First-principles data

| Crystal | Space group | Case | Theory | Remark | Result |
|---|---|---|---|---|---|
| LiBeP | P4/nmm | (001) surface, ending in Li over P, from the bulk band edges | HSE06 | - | electron affinity χ 1.62 eV |
| ZnO0.929Se0.071 | P63mc | random substitutional alloy | r²SCAN | - | average nearest-neighbor distance d(Zn–O) 1.98 Å; average nearest-neighbor distance d(Zn–Se) 2.34 Å |
| YIr6Ge3Si (0001) | P-6m2 | YIr3Si termination above Ir3Ge3 and, on the other side, Ir3Ge3 termination above YIr3Si | r²SCAN | - | avg. surface energy γ_s 2.24 J m⁻²; isotropic part of the mean tensile surface stress 3.2 N/m |
| rutile-type CoF2 (1 1 0) | - | F termination above Co2F2 | r2SCAN+U | - | E_surf 0.69 J m⁻² |
| Rb2Mo3O9(SeO3) | P63 | (10-10) surface, a half layer of O termination above a half layer of O and O | r²SCAN | - | isotropic surface stress f (tensile positive) 0.6 N/m |
| sinoite (Si2N2O) | - | Al–B complex (Al_{Si}–B_{Si}) | r²SCAN | - | pairing energy (energy cost of separating the pair) for (Al_{Si}-B_{Si})^{0} from Al_{Si}^{0} + B_{Si}^{0} 0.42 eV; pairing energy (energy cost of separating the pair) for (Al_{Si}-B_{Si})^{-} from Al_{Si}^{-} + B_{Si}^{0} 0.30 eV; pairing energy (energy cost of separating the pair) for (Al_{Si}-B_{Si})^{2-} from Al_{Si}^{-} + B_{Si}^{-} -0.63 eV |
| monoclinic ZrO2 | P21/c | Ca–F complex (Ca_{Zr}–F_{i}) | r²SCAN | Ca_Zr–F_i(-1) can rearrange into a lower defect; the host may rearrange around Ca_Zr–F_i(-1); Ca_Zr–F_i can rearrange into a lower defect; the host may rearrange around Ca_Zr(0); F_i can rearrange into a lower defect | pairing energy (energy cost of separating the pair) for (Ca_{Zr}-F_{i})^{-} from Ca_{Zr}^{0} + F_{i}^{-} 1.69 eV |
| Ba3Sc2WO9 (01-11) | P-3m1 | Sc2WO6 termination above O, from the bulk band edges | r²SCAN | - | valence band maximum below the vacuum level 5.97 eV |
| Sr(NO3)2 | Pa-3 | interstitial O | r2SCAN with HSE06 band edges | - | number of unpaired electrons (q = +1) 1; number of unpaired electrons (q = 0) 0.00; number of unpaired electrons (q = -1) 1; number of unpaired electrons (q = -2) 0.00 |
| CuAu-I ordered InGaAs2 | P-4m2 | Si on Ga's site next to a vacancy of Ga, an ordered alloy | r²SCAN | Si_Ga–v_Ga can rearrange into a lower defect; v_Ga can rearrange into a lower defect | pairing energy (energy cost of separating the pair) for (Si_{Ga}-V_{Ga})^{-} from Si_{Ga}^{+} + V_{Ga}^{2-} 0.69 eV |
| Ti6C2O | P42/mnm | isolated Al impurity | r²SCAN | it replaces Ti | dissolution enthalpy under solute-saturated conditions 2.35 eV; solute relaxation volume -1.1 Å³ per solute atom |
| Li4GeO4 (1 1 0) | Cmcm | Li termination above 2 Li | r²SCAN | - | surface relaxation Δz of the outer Li atoms (relative to the slab center, outward positive) -0.13 Å |
| AgCuIn2Te4 (1 1 0) | I-4 | CuInTe2 termination above Te, from the bulk band edges | HSE06 | - | valence band maximum below the vacuum level 5.33 eV |
| Ge0.756Mg0.244Te | R3m | random substitutional alloy | r2SCAN+rVV10 | - | mixing enthalpy 23.5 meV atom⁻¹; enthalpic interaction parameter 0.255 eV per shared site; ρ 5.83 g cm⁻³; relative excess volume V^E/V_Vegard -0.2 % |
| MgRuO4 (1 1 0) | P2/c | 4 O termination above Mg2Ru2 | r²SCAN | - | E_surf 0.71 J m⁻² |
| Mg5CdO6 | C2/m | Cd-site Li (Li_{Cd}) | r2SCAN with HSE06 band edges | further charges may be stable | number of unpaired electrons (q = 0) 1; number of unpaired electrons (q = -1) 0.00 |